With r2SCAN+D3(BJ), we obtain for triclinic Al3Sc2SiGe (space group #2) (P-1 chemical order, 100% hetero-pairs) a density of states within about 0.4 eV of the Fermi energy of 0.284 states/eV per atom and an energy difference ΔE with respect to the Cm ordered configuration of 0.698 meV/atom.